First-principles data

We ran DFT-r2SCAN on Ga₅NiU [P4/mmm] and found that its field gradient Vzz (Ni) is -3.32 ×10²¹ V/m², its field gradient's asymmetry (Ni) is 0.00, its quadrupole coupling size (Ni) is 13.0 MHz and its highest NQR line (Ni) is 6.50 MHz.
When OsAc₆O₁₂ [R-3] is calculated with DFT-HSE06, the computed band gap is 1.46 eV.
When Ni₄Mg₈Ca [I4/mmm] is calculated with DFT-r2SCAN, the colour CIELAB (L*) is 81, the colour CIELAB (a*) is -1, the colour CIELAB (b*) is -9 and the colour CIELAB (C*) is 9.
When PaCa₃Na₂Se₆ [C2/m] is calculated with DFT-HSE06, the computed least direct gap is 2.30 eV.
When Au₂MnCuO₆ [C2/c] is calculated with r²SCAN+U, the mean Bader charge (Cu) is 1.25 e, the mean Bader charge (Mn) is 2.00 e, the mean Bader charge (Au) is 1.23 e and the mean Bader charge (O) is -0.95 e.
We ran r²SCAN+rVV10 on Bi₄Zn₂Ca₃ [C2/m] and found that its mean Bader charge (Ca) is 1.38 e, its mean Bader charge (Zn) is 0.05 e and its mean Bader charge (Bi) is -1.06 e.
When Nb4InGaB2 [P-6m2] is calculated with DFT-r2SCAN, the mean interband ε2 from 800 to 2500 nm is 30.
We ran DFT-r2SCAN on MnRu5Al6 [Immm] and found that its field gradient Vzz (Mn) is 2.77 ×10²¹ V/m², its field gradient's asymmetry (Mn) is 0.99, its quadrupole coupling size (Mn) is 22.1 MHz and its highest NQR line (Mn) is 5.85 MHz.